Computed values

formula, space group, system, method, remark, ν_harm [cm-1]
quartz (SiO2), P3221, "sodium interstitial next to a boron dopant on a silicon site, charge +1, C1 symmetry, local vibrational mode: the 3rd highest of 4, in a phonon gap", PBEsol at r2SCAN's lattice, "its lab check passed, but had no case like this", 900